Within DFT-PBEsol, Ga5N3As2 in R3m (remark: without LO-TO splitting) is found to have a maximum zone-center phonon frequency (no LO-TO splitting) of 628 1/cm.
tetragonal VTiSi in P4/nmm, no. 129 was studied in MS2, where its near-Fermi-level density of states (DOS, window half-width ≈ 0.2 eV) equals 0.528 states/eV per atom.